Computed values

HfNiPdZn (I-4m2) by r2SCAN -> N_5d(EF) of Hf in states/(eV·Hf atom) 0.29, N_3d(EF) of Ni in states/(eV·Ni atom) 0.44, N_4d(EF) of Pd in states/(eV·Pd atom) 0.19, N_3d(EF) of Zn in states/(eV·Zn atom) 0.004
MoTaTi3 (C2/m) by r2SCAN -> N_3d(EF) of Ti in states/(eV·Ti atom) 1.14, N_5d(EF) of Ta in states/(eV·Ta atom) 0.83, N_4d(EF) of Mo in states/(eV·Mo atom) 0.62
ZnNi4Co (P4/mmm) by r2SCAN -> N_3d(EF) of Co in states/(eV·Co atom) 0.90, N_3d(EF) of Ni in states/(eV·Ni atom) 0.78, N_3d(EF) of Zn in states/(eV·Zn atom) 0.012
PtCoZrSc (F-43m) by r2SCAN -> N_3d(EF) of Sc in states/(eV·Sc atom) 0.53, N_4d(EF) of Zr in states/(eV·Zr atom) 0.67, N_3d(EF) of Co in states/(eV·Co atom) 0.25, N_5d(EF) of Pt in states/(eV·Pt atom) 0.29
CuMg4Sr (Pmma) by r2SCAN -> N_4d(EF) of Sr in states/(eV·Sr atom) 0.95, N_3d(EF) of Cu in states/(eV·Cu atom) 0.045
SnRhRuY (F-43m) by r2SCAN -> N_4d(EF) of Y in states/(eV·Y atom) 0.065, N_4d(EF) of Ru in states/(eV·Ru atom) 0.19, N_4d(EF) of Rh in states/(eV·Rh atom) 0.12, N_5s(EF) of Sn in states/(eV·Sn atom) 0.001, N_5p(EF) of Sn in states/(eV·Sn atom) 0.047
Sc2MnGeSi (C2/m) by r2SCAN -> N_3d(EF) of Sc in states/(eV·Sc atom) 0.50, N_3d(EF) of Mn in states/(eV·Mn atom) 0.35, N_4s(EF) of Ge in states/(eV·Ge atom) 0.013, N_4p(EF) of Ge in states/(eV·Ge atom) 0.14, N_3p(EF) of Si in states/(eV·Si atom) 0.070
RbIn4 (I4/mmm) by r2SCAN -> N_5s(EF) of In in states/(eV·In atom) 0.039, N_5p(EF) of In in states/(eV·In atom) 0.29